First-principles data

r2SCAN+U+rVV10 run on FePtCl6 (space group C2/c, #15) finished: average iron spin moment with its induced spin polarisation included = 4 μ_B
DFT (r2SCAN) run on Be3P2 (space group P4_2/nmc, #137) finished: energy above hull (E_hull) = 0.0 meV per atom, E_coh per atom = 3.96 eV/atom, crystallographic density D_x = 2.24 g/cc; vs experiment: Be3P2 (α, Ia-3): density 2.25 g/cm³
DFT (r2SCAN) run on Sc2PtAlS (space group P4/nmm, #129) finished: bulk resistivity times mean free path along the axis where the product is largest = 59.1 ×10⁻¹⁶ Ω m²
DFT (r2SCAN) run on CeCm3N4 (space group Cmmm) finished: formation enthalpy with spin-orbit coupling = -1.605 eV/atom, electronic density of states N(E_F) with SO coupling = 0.45 per eV per atom
DFT (r2SCAN) run on CaPd2GeSi (space group P4/nmm, #129) finished: compression modulus = 108 GPa
hybrid DFT (HSE06) run on Cs2NaC6N9 (space group P6_3/m, #176) finished: computed bandgap energy = 5.73 eV
r2SCAN+rVV10 run on C16H10ClN3O2Zn (space group P2_1/m, #11) finished: enthalpy of formation = -0.18 eV/atom
DFT (r2SCAN) run on Ba3Nb2O5S2 (space group I4/mmm) finished: mean net atomic charge of Ba from Bader analysis = 1.50 e, mean net atomic charge of Nb from Bader analysis = 2.37 e, mean net atomic charge of O from Bader analysis = -1.32 e, mean net atomic charge of S from Bader analysis = -1.32 e
DFT (r2SCAN) run on BaRhAl (space group Pnma, #62) finished: width of the hyperbolic region = 0.00 eV, average imaginary part of the interband relative permittivity (800–2500 nm) = 30
r2SCAN+rVV10 run on K6PbBr8 (space group R-3, #148) finished: VBM-referenced center of mass of the occupied Br 4p partial DOS = -1.01 eV
DFT (r2SCAN) run on HfZr3 (space group P6_3/mmc, #194) finished: electron count per formula unit in the interstitial region = 0.03
hybrid DFT (HSE06) run on PbSnSe2 (space group P4/mmm, #123) finished: computed SOC-corrected band gap = 0.00 eV
DFT (r2SCAN) run on Ti4CoGe (space group P4/mcc, #124) finished: absolute value of the nuclear quadrupole coupling constant of cobalt = 26.6 MHz, highest Co NQR frequency = 5.70 MHz, V_zz at the Ge nucleus = 11.9 ×10²¹ V/m², electric field gradient asymmetry η at the germanium nucleus = 0.00, absolute value of the nuclear quadrupole coupling constant of germanium = 56.6 MHz, highest Ge NQR frequency = 9.43 MHz
r2SCAN+rVV10 run on AsCl3 (space group P2_12_12_1, #19) finished: enthalpy of formation = -0.91 eV/atom
DFT (r2SCAN) run on Cu2HfIn (space group P6_3/mmc, #194) finished: reflectance at 450 nm = 47 %, reflectance at 550 nm = 54 %, reflectance at 633 nm = 53 %, reflectance at 650 nm = 52 %
DFT (r2SCAN) run on Ca2Ir2GaGe3 (space group Cm) finished: Ca 3d PDOS at E_F (states/eV/Ca atom) = 0.28, Ir 5d PDOS at E_F (states/eV/Ir atom) = 0.42, Ga 4s PDOS at E_F (states/eV/Ga atom) = 0.041, Ga 4p PDOS at E_F (states/eV/Ga atom) = 0.29, Ge 4s PDOS at E_F (states/eV/Ge atom) = 0.036, Ge 4p PDOS at E_F (states/eV/Ge atom) = 0.32
DFT (r2SCAN) run on CsRbAuF6 (space group Cm) finished: average electron effective mass = 11.00 m0
DFT (r2SCAN) run on Rb10Au4S (space group R-3m, #166) finished: Au 5d PDOS at E_F (states/eV/Au atom) = 0.006, S 3p PDOS at E_F (states/eV/S atom) = 0.10
DFT (r2SCAN) run on NiRhIr2 (space group I-4m2, #119) finished: absorptive part of the interband relative permittivity at 0.5 eV = 127, absorptive part of the interband relative permittivity at 0.75 eV = 95, absorptive part of the interband relative permittivity at 1 eV = 84, absorptive part of the interband relative permittivity at 1.25 eV = 75, absorptive part of the interband relative permittivity at 1.5 eV = 63, absorptive part of the interband relative permittivity at 2 eV = 41
DFT (r2SCAN) run on Ba4PtZn3 (space group Pmm2, #25) finished: reflectance at 450 nm = 35 %, reflectance at 550 nm = 54 %, reflectance at 633 nm = 59 %, reflectance at 650 nm = 59 %
DFT (r2SCAN) run on Ba3Cu2In9 (space group Immm, #71) finished: reflectance at 450 nm = 60 %, reflectance at 550 nm = 62 %, reflectance at 633 nm = 61 %, reflectance at 650 nm = 61 %
DFT (r2SCAN) run on BaYMn2S5 (space group P4/mmm, #123) finished: luminous transmittance of a 10 nm thick film = 72 %, width of the hyperbolic region = 0.72 eV, average imaginary part of the interband relative permittivity (800–2500 nm) = 0.24
r2SCAN+U run on Co4(SeO3)3Cl2 (space group Pnma, #62) finished: average volume per atom = 15.6 Å^3/atom
DFT (r2SCAN) run on MgMnIr2 (space group P4/mmm) finished: bulk resistivity times mean free path along the axis where the product is largest = 17.1 ×10⁻¹⁶ Ω m²
DFT (r2SCAN) run on orthorhombic Cr2B finished: bulk resistivity times mean free path along the axis where the product is largest = 39.1 ×10⁻¹⁶ Ω m²
DFT (r2SCAN) run on Pd4Cu2B (space group C2/m, #12) finished: mean net atomic charge of Pd from Bader analysis = -0.19 e, mean net atomic charge of Cu from Bader analysis = 0.19 e, mean net atomic charge of B from Bader analysis = 0.39 e
DFT (r2SCAN) run on Ca4SnS5 (space group I4/mmm, #139) finished: V_zz at the Sn nucleus = 5.98 ×10²¹ V/m², electric field gradient asymmetry η at the tin nucleus = 0.00
r2SCAN+rVV10 run on InTi5Te8 (space group C2/m) finished: magnetic moment = 0.30 μB/atom
r2SCAN+rVV10 run on Y8Pt3AsTe4 (space group R-3m, #166) finished: absorption cross section per unit volume of a small sphere in water from 400 to 700 nm = 9.1 μm²/μm³, absorption cross section per unit volume of a small sphere in water from 700 to 1350 nm = 15 μm²/μm³
DFT (r2SCAN) run on Y2Rh5Sb2 (space group P4/mmm, #123) finished: average volume of yttrium atoms by Bader partitioning = 15.0 Å3, average volume of rhodium atoms by Bader partitioning = 19.6 Å3, average volume of antimony atoms by Bader partitioning = 21.7 Å3
DFT (r2SCAN) run on Sr2IrAu3Ga4 (space group P-4m2, #115) finished: intraband plasma frequency = 4.03 eV, √⟨v_F²⟩ = 5.27 ×10⁵ m/s, ρλ = 17.3 ×10⁻¹⁶ Ω m², smallest principal plasma frequency = 1.36 eV, largest principal plasma frequency = 4.84 eV, electrical resistivity times electron mean free path (ρ·λ) for transport along the best axis = 12.1 ×10⁻¹⁶ Ω m²
DFT (r2SCAN) run on NiAuZn2 (space group I4/mmm) finished: real part of the dielectric function at 633 nm = -5.1, optical dielectric constant (imaginary part, 633 nm) = 13